First-principles data

- BaSrBiF (P4/nmm): EV93 (remark: doubtful) direction-averaged optical dielectric constant 7.513, polarization-averaged long-wavelength refractive index 2.741
- Bi2TaNbO8 (P2): r2SCAN+D3(BJ) direction-averaged optical dielectric constant 6.011, polarization-averaged long-wavelength refractive index 2.452
- ordered KNa₀.₅Li₀.₅Te₀.₂₅Se₀.₇₅ (Fmm2): DFT-r2SCAN direction-averaged optical dielectric constant 3.702, polarization-averaged long-wavelength refractive index 1.924
- AgF₆HfRb (P312): EV93 direction-averaged optical dielectric constant 2.024, polarization-averaged long-wavelength refractive index 1.423, n_e − n_o -0.058
- LaS₂Te₂Tl₂Y (P2/m): DFT-r2SCAN direction-averaged optical dielectric constant 7.550, polarization-averaged long-wavelength refractive index 2.748
- Na3Ba3P2Sb (P-62m): DFT-PBEsol (remark: doubtful) direction-averaged optical dielectric constant 9.300, polarization-averaged long-wavelength refractive index 3.050
- Cu2ZnHfS4 (I-42m), +1.6% biaxial strain in the (001) plane, other dimensions held: DFT-PBEsol (remark: doubtful) direction-averaged optical dielectric constant 8.470, polarization-averaged long-wavelength refractive index 2.910
- zinc-blende BeS (F-43m): HLE16 direction-averaged optical dielectric constant 4.493, polarization-averaged long-wavelength refractive index 2.120, n_e − n_o 0.000